Compound; Case; Theory; Remark; Effective Hubbard correlation energy U of the defect at charge -1 [eV]
regular Si atom (as a self-trapping site) near the interface of amorphous HfO2 on amorphous SiO2; 2.2 Å into the amorphous SiO2 from interface 1, at a site bonded to 4 O; TASK; "one site in one model; the same calculation in HSE06 missed its lab check"; -0.19